First-principles data

CoNi3Ga4Ge4 (space group No. 121), -1.2% axial strain in the [110] direction by HSE06 hybrid DFT => calculated band-gap energy 0.00 eV
Ge4STe3 (space group R-3m) by HSE06 hybrid DFT => calculated band-gap energy 0.46 eV
RbMg4As3 (space group No. 123), constrained to the RbMg4Sb3 lattice by HSE03 => calculated band-gap energy 1.29 eV
TiTa2Ge6 (space group No. 21) by DFT (PBEsol) => calculated band-gap energy 0.00 eV
Rb2TlAsO4 (space group No. 44) by r2SCAN meta-GGA => calculated band-gap energy 4.10 eV
MgAlIn2 (space group No. 119), -3% equibiaxial strain in (001) by r2SCAN meta-GGA => calculated band-gap energy 0.00 eV
Ga3NPSb (space group P3m1), at 6 GPa by HSE06 hybrid DFT => calculated band-gap energy 0.00 eV
MgCd4Se5 (space group No. 119) by MS2 => calculated band-gap energy 1.27 eV
ZrTiSe4 (space group No. 10), -2% axial strain in the [010] direction by rVV10 => calculated band-gap energy 0.00 eV
Mg2SeTe (space group No. 122) by PBE0 => calculated band-gap energy 3.84 eV
MgSc2SiN4 (space group I-42m), on the lattice of MgGa2SiN4 by HISS => calculated band-gap energy 4.10 eV
Mo2Rh (space group No. 67) by GAM => calculated band-gap energy 0.00 eV